DFT (r2SCAN) gives ordered Hf1.5Zr0.5Rh [#99] an energy of formation of -0.6 eV per atom. hybrid DFT (HSE06) predicts that SrU(BO3)2 [R-3] has a calculated least direct gap of 3.47 eV. r2SCAN+rVV10 gives Zn2SnSb3 [Cc] a calculated band gap of 0.0 eV. r2SCAN+rVV10 gives Ag2CeBaBr8 [#2] a calculated least direct gap of 0.36 eV.